triclinic C13H19ClGeN2 [No. 2] was studied in r2SCAN+SOC, where its valence spin splitting equals 0.00 meV, its valence spin splitting coefficient α equals 0.00 eV Å, its conduction spin splitting equals 0.00 meV and its conduction spin splitting coefficient α equals 0.00 eV Å.
Within r2SCAN, Hf5Zn4In [P4/mmm] is found to have a bulk modulus of 120 GPa.
triclinic BeCrSnF6 [No. 1] was studied in r2SCAN+U+rVV10, where its energy above hull equals 83 meV/atom, its density equals 3.97 g/cm³ and its formation energy with spin-orbit coupling equals -2.839 eV/atom.
Within r2SCAN+rVV10, orthorhombic Ba2YMnS5 [No. 36] is found to have a gap slope with pressure of -1.1 meV/GPa, a calculated gap slope with log volume of 0.05 eV, a calculated least direct gap slope with log volume of -0.16 eV, a log moment slope with log volume of -0.03 and a hydrostatic bulk modulus of 43.4 GPa.